Calculated properties

Formula	Space group	System	Functional	Remark	Overall ΔE per removed atom [eV]
fluorinated monoclinic HfO2(-111), with 18.3 F per nm²	-	reaction Hf* + 4 F* + 3 CH3SH(g) → Hf vacancy + HfF(SCH3)3(g) + 3 HF(g) at a top Hf atom (originally bonded to 6 F; already out on the surface, 6.3 Å from its lattice site), in a rebuilt form of the surface, 1.31 nm² cell	HSE06-D3(BJ)//r2SCAN+rVV10	r2SCAN+rVV10 missed its lab check on which materials etch; the surface has many rebuilt forms, and lower ones may exist; the surface is metastable, as it has a lower form	4.93
(-111) HfF4	-	reaction Hf* + 4 F* + 3 HNMe2(g) → Hf vacancy + HfF(NMe2)3(g) + 3 HF(g) at a top Hf atom (originally bonded to 6 F), cell area 1.78 nm²	r2SCAN+rVV10	this method missed its lab check on which materials etch	6.41
six-coordinate site of α-AlF3(01-12)	-	reaction Al* + 3 F* + pyridine(g) → Al vacancy + AlF3(py)(g) (py = pyridine) at a top Al atom (originally bonded to 6 F), cell area 1.92 nm²	RPBE//r2SCAN+rVV10	not checked against measurements	1.79
CaO(s)	Fm-3m	etch reaction CaO(s) + 2 HCl(g) + 2 NH3(g) → CaCl2(NH3)2(g) + H2O(g)	ωB97M-V//r2SCAN+rVV10	only r2SCAN+rVV10 has a lab check's verdict	-1.13
bare NiO(100)	-	reaction Ni* + 2 HCl(g) + 2 pyridine(g) → Ni vacancy holding 2 H + NiCl2(py)2(g) (py = pyridine) at a top Ni atom (originally bonded to 5 O), 1.38 nm² cell	rev-vdW-DF2//r2SCAN+rVV10	not checked against measurements; a structure isn't fully relaxed; another spin state is close in energy	-2.02
Y2O3(s)	Ia-3	etch reaction 1/2 Y2O3(s) + 3 HCl(g) + 2 PMe3(g) → YCl3(PMe3)2(g) + 1.5 H2O(g)	r2SCAN+rVV10	-	-1.40
ZrF4(100) in the β phase	-	reaction Zr* + 4 F* + PEt3(g) → Zr vacancy + ZrF4(PEt3)(g) at a top Zr atom (originally bonded to 6 F), cell area 1.54 nm²	RPBE//r2SCAN+rVV10	not checked against measurements	0.14
bulk NiF2	P42/mnm	etch reaction NiF2(s) + H2(g) → NiHF(g) + HF(g)	RPBE//r2SCAN+rVV10	only r2SCAN+rVV10 has a lab check's verdict; a structure isn't fully relaxed	2.52